Calculated properties

Crystal & Space group & System & Theory & Remark & Substitution energy [eV] \\
\hline
ZnAl2Te4 & P-42m & Ga substituting for Al, 1 in 8 & r2SCAN+rVV10 & doubtful: it includes the strain energy of another functional's geometry & 0.39 \\
monoclinic Sr$_2$PdNiAs$_4$ & Pm & Pt replacing Pd (Pt$_{\mathrm{Pd}}$), 1/4 substitution & SevenNet-0 (machine-learned potential) & - & -0.16 \\
hexagonal Zr$_5$Sn$_3$C & P6$_3$/mcm & Pb replacing Sn (Pb$_{\mathrm{Sn}}$), 1/12 substitution & DFT (r2SCAN) & - & 0.61 \\
monoclinic Nb$_2$O$_2$F$_3$ & C2/c & N replacing O (N$_{\mathrm{O}}$), 1/8 substitution & SOGGA & doubtful: it includes the strain energy of another functional's geometry & 2.39 \\
D019 WIr$_3$ & - & Zn replacing Ir (Zn$_{\mathrm{Ir}}$), 1/18 substitution & DFT (PBEsol) & - & 0.97 \\
monoclinic ordered Cd$_{0.25}$Zn$_{0.75}$S$_{0.5}$Se$_{0.5}$ & Cm & In replacing Cd (In$_{\mathrm{Cd}}$), 1/4 substitution & r2SCAN+rVV10+SOC & doubtful: it includes the strain energy of another functional's geometry & 1.40 \\
monoclinic In$_5$N$_2$PAs$_2$ & Cm & S replacing As (S$_{\mathrm{As}}$), 1/6 substitution & hybrid DFT (HSE06) & - & -0.53 \\
L12 Ni$_3$Ge & - & Sc replacing Ni (Sc$_{\mathrm{Ni}}$), 1/24 substitution & MS1 & doubtful: it includes the strain energy of another functional's geometry & 0.14 \\
monoclinic Cu$_3$AsSSe$_3$ & Cm & Bi replacing As (Bi$_{\mathrm{As}}$), 1/4 substitution & PET-OMAD-S (machine-learned potential) & - & -0.07 \\
stannite Cu$_2$ZnSnSe$_4$ & - & Sb replacing Se (Sb$_{\mathrm{Se}}$), 1/16 substitution & DFT (PBEsol) & doubtful & 1.25 \\
tetragonal NbPt$_9$Zn$_2$ & P4/mmm & Al replacing Zn (Al$_{\mathrm{Zn}}$), 1/4 substitution & PET-MAD-S 1.6 (machine-learned potential) & - & -1.19 \\
monoclinic Ga$_6$PAs$_5$ & Pm & Si replacing Ga (Si$_{\mathrm{Ga}}$) (site 3 of 6), 1/12 substitution & WC & doubtful: it includes the strain energy of another functional's geometry & 1.15 \\
rhombohedral Ga$_4$Al$_3$Sb$_7$ & R3 & Cd replacing Ga (Cd$_{\mathrm{Ga}}$) (site 2 of 2), 1/8 substitution & hybrid DFT (HSE06) & doubtful: it includes the strain energy of another functional's geometry & 1.00 \\
anti-ThCr2Si2-type La$_2$BiO$_2$ & - & Ta replacing Bi (Ta$_{\mathrm{Bi}}$), 1/5 substitution & PET-MAD-S 1.6 (machine-learned potential) & - & 5.04 \\
tetragonal Ga$_5$AlSn & P4/mmm & Cd replacing Sn (Cd$_{\mathrm{Sn}}$), 1/4 substitution & DFT (r2SCAN) & - & -0.13 \\
bcc Au & - & substitutional Sc atom (Sc$_{\mathrm{Au}}$), 1/32 substitution & DFT (PBEsol) & doubtful & -2.47 \\
orthorhombic HfP$_2$S$_6$ & Fdd2 & As replacing P (As$_{\mathrm{P}}$), 1/8 substitution & MS0 & doubtful: it includes the strain energy of another functional's geometry & 1.04 \\
chalcopyrite CdGeAs2 & I-42d & Sb substituting for As, 1 in 16 & optPBE-vdW & doubtful: it includes the strain energy of another functional's geometry & 0.32 \\
Ga3Al4N7 & Cm & Zn substituting for Ga (site 1 of 3), 1 in 6 & DFT (PBEsol) & - & 2.58 \\
orthorhombic Zr$_3$CAs & Cmcm & P replacing As (P$_{\mathrm{As}}$), 1/6 substitution & hybrid DFT (HSE06) & - & -0.31 \\
monoclinic SnS$_2$ & C2/m & P replacing S (P$_{\mathrm{S}}$), 1/24 substitution & PET-OMat-S+D3(BJ) (machine-learned potential) & - & 1.89 \\
triclinic Ga$_4$Al$_3$As$_4$Sb$_3$ & P1 & Ge replacing As (Ge$_{\mathrm{As}}$) (site 3 of 4), 1/8 substitution & DFT (PBEsol) & - & 1.02 \\
orthorhombic Mg$_3$MnN$_3$ & Cmcm & P replacing N (P$_{\mathrm{N}}$) (6-fold site), 1/12 substitution & DFT (PBEsol) & doubtful: it relaxed to a cell whose proportions differ from the given one's by over 8% & 2.62 \\
Sn5O6 & P21/c & F substituting for O (site 2 of 3), 1 in 24 & rVV10 & - & 0.28 \\
tetragonal V$_3$B$_2$ & P4/mbm & Pb replacing vanadium (Pb$_{\mathrm{V}}$) (6-fold site), 1/18 substitution & r2SCAN+SOC & - & 7.16 \\
tetragonal Sn$_3$Te & P4/mmm & S replacing Te (S$_{\mathrm{Te}}$), 1/8 substitution & DFT (r2SCAN) & - & -0.34 \\
monoclinic Mg$_3$YCu$_8$ & Cm & Mn replacing Cu (Mn$_{\mathrm{Cu}}$) (site 1 of 4), 1/24 substitution & BEEF-vdW & doubtful: it includes the strain energy of another functional's geometry & 0.63 \\
Co3Se4 & I41/amd & Sb substituting for Se, 1 in 16 & MACE-MPA-0 (machine-learned potential) & - & 0.60 \\
monoclinic SbAsTe$_3$ & C2/m & Pb replacing Sb (Pb$_{\mathrm{Sb}}$), 1/6 substitution & DFT-LDA & doubtful: it includes the strain energy of another functional's geometry & -0.17 \\
rhombohedral RbNbCl$_6$ & R-3m & I replacing Cl (I$_{\mathrm{Cl}}$), 1/24 substitution & DFT (r2SCAN) & doubtful: it includes the strain energy of another functional's geometry & 1.37 \\
hexagonal Ni$_2$Ge & P-62m & As replacing Ge (As$_{\mathrm{Ge}}$) (site 1 of 2), 1/9 substitution & r2SCAN+rVV10+SOC & - & 0.00 \\
cubic La$_6$Sn$_2$NO & Fm-3m & Ga replacing Sn (Ga$_{\mathrm{Sn}}$), 1/8 substitution & vdW-DF3-opt2 & doubtful: it includes the strain energy of another functional's geometry & 0.89 \\